Calculated properties

hydroxylated monoclinic HfO2(-111), with 2.3 terminal OH and 2.3 bridging OH per nm², C atom (bonded to H and 2 C; one of 5 alike) of intact adsorbed SiPh(OMe)3, coverage 0.76 per nm²; PBEsol ΔSCF on r2SCAN+rVV10 geometries (remark: not checked against measurements); core-level C 1s binding-energy shift (relative to C bonded to H and 2 C in gaseous SiPh(OMe)3, a mean over 5 such atoms): -0.79 eV
thermal ALD of Mo on Mo(110) from MoH2Cp2, then O2, then CH3OH, doses: 10 Pa for 2 s then 100 Pa for 10 s then 100 Pa for 10 s, with 5 s purges; a mean-field microkinetic model on r2SCAN+rVV10//rev-vdW-DF2 (worse than guessing on published processes) (remark: this model missed its lab check; the precursor already loosens a ligand as it lands; the model has no sink for the precursor's carbon, so any that stays limits growth; saturation is unsure, as dense layers rebuild the surface; self-limited growth, with solid MoO2 favoured); net growth per cycle (GPC) of Mo at 200 °C: 1.0 atoms/nm²
hydroxylated α-cristobalite SiO2(101) (single silanols, 4.9 OH/nm²), band of the antisymmetric O-H stretch of hydrogen-bonded OH2 bonded to La (one mode per cell) at the reacting site before the step La-O-H* + HfCl4 → La-O-HfCl3* + HCl (earlier: LaCp3 binds at O-H and loses Cp as CpH, then H2O replaces the grafted group's Cp with OH, releasing CpH (twice)), cell area 1.6 nm²; rev-vdW-DF2 (remark: other bonds also changed, which the equation doesn't show); mean length of the bonds involved in the stretch: 0.982 Å
Ru(0001), with a quarter layer of O in hcp hollows (2×2), band of the antisymmetric N-C stretch of CH3 bonded to N (the higher in wavenumber of 2 such; 2 modes per cell) at the reacting site after the step Ti(NMe2)4 → Ti(NMe2)3* + NMe2*, 1.0 nm² cell; GGA-PBEsol (remark: not checked against measurements; the product may have lower forms); IIR per cell (E ⊥ surface): 16 km/mol